DFT results

Q: What does r2SCAN+rVV10 give for a short-circuited metal-ferroelectric-metal capacitor of P4mm BaTiO3(001) with SrO-terminated SrRuO3(001) as the metal (ferroelectric thickness 17 cation layers, TiO2 terminal planes, -2% strain along both in-plane axes, cubic perovskite SrRuO3 contacts strained to match the film, ideally abrupt interfaces, one domain) (remark: not checked against measurements; a band edge is near the Fermi level in r2SCAN+rVV10, so carriers may spill into the film)?
A: The out-of-plane polarization at the film center normalized to the bulk value is 78 %.